Within r2SCAN, BaGeF₆ (barium fluorogermanate) (No. 166) is found to have an effective mass of holes in the a–b plane of 5.3 mₑ and a hole effective mass along the c axis of 3.9 mₑ.

Within r2SCAN+U, CaV₂O₄ (No. 70) is found to have a hole effective mass along the c axis of 5.3 mₑ and a m_h* (∥ b) of 8.0 mₑ.

Mg2ScNpN4 (P2/m) was studied in r2SCAN, where its m_h* (∥ b) equals 3.8 mₑ and its hole effective mass at 2 degrees from the crystallographic c direction equals 4.8 mₑ.

AcZnTaO₅ (No. 15) was studied in r2SCAN, where its hole effective mass perpendicular to the bc plane equals 0.57 mₑ, its m_h* (∥ b) equals 1.3 mₑ and its hole effective mass along the c axis equals 4.2 mₑ.

Na₃AcSb₂Se₆ (No. 12) was studied in r2SCAN+rVV10, where its m_h* (∥ b) equals 0.53 mₑ, its hole effective mass perpendicular to the bc plane equals 0.67 mₑ and its hole effective mass along the c axis equals 1.7 mₑ.

Fe₃Ga₂Si₃ (No. 2) was studied in r2SCAN, where its effective mass of holes at 23° to the ac-plane normal equals 0.47 mₑ, its hole effective mass at 18 degrees from the crystallographic c direction equals 0.72 mₑ and its m_h* (11° from a*) equals 1.1 mₑ.

Ba11W4O23 (P1) was studied in r2SCAN, where its hole mass 16° off the ab-plane normal equals 21 mₑ, its m_h* (14° from a) equals 26 mₑ and its effective mass of holes at 26° to the ac-plane normal equals 32 mₑ.

Within r2SCAN+U, NiIn2PuO8 (C2/m) is found to have a m_h* (∥ b) of 1.9 mₑ, a m_h* (2° from a*) of 5.9 mₑ and a hole effective mass at 2 degrees from the crystallographic c direction of 32 mₑ.

Within r2SCAN, KTlHfF₆ (No. 163) is found to have an effective mass of holes in the a–b plane of 1.9 mₑ and a hole effective mass along the c axis of 1.5 mₑ.

Within r2SCAN+U+rVV10, KTiVBr₆ (No. 15) is found to have a hole effective mass along the a axis of 15 mₑ, a m_h* (∥ b) of 24 mₑ and a hole effective mass along the c axis of 34 mₑ.

ErYO₂(OH)₂ (No. 6) was studied in r2SCAN, where its hole effective mass along the a axis equals 0.90 mₑ, its m_h* (∥ b) equals 1.4 mₑ and its hole effective mass perpendicular to the ab plane equals 17 mₑ.

Within r2SCAN+rVV10, C₆H₈N₂O₃S (No. 14) is found to have a m_h* (∥ b) of 3.6 mₑ, a m_h* (22° from a*) of 8.3 mₑ and a m*_h (5° off [101̄]) of 17 mₑ.

ordered Rb₀.₅K₁.₅TeO₃ (No. 150) was studied in r2SCAN, where its effective mass of holes in the a–b plane equals 7.5 mₑ and its hole effective mass along the c axis equals 5.6 mₑ.

Within r2SCAN, Li₄GaOsO₆ (No. 5) is found to have a m_h* (∥ b) of 2.8 mₑ, a m*_h (11° off [101̄]) of 6.5 mₑ and a m*_h (11° off [101]) of 9.7 mₑ.

Within r2SCAN, Rb₂Ti(PO₄)₂ (No. 147) is found to have an effective mass of holes in the a–b plane of 10 mₑ.

PbZnBP2O9 (P-1) was studied in r2SCAN, where its m*_h (23° off [11̄1]) equals 3.5 mₑ, its m*_h (17° off [110]) equals 4.4 mₑ and its m*_h (18° off [11̄1̄]) equals 8.3 mₑ.